First-principles data

crystal & space group & case & theory & remark & hole effective mass m_h* harmonically averaged over directions [m₀] \\
\hline
CdHgBe2S4 & P3m1 & - & PBE+D3 & - & 0.571 \\
MnGa2O4 & Fd-3m, no. 227 & - & PBEsol & doubtful & 3.742 \\
CsRbGe2Cl6 & Pm, no. 6 & ε_[100] = -1.6%, uniaxial & revPBE+D3(BJ) & doubtful & 1.971 \\
SnWO5 & I4mm, no. 107 & - & PBE & doubtful & 1.560 \\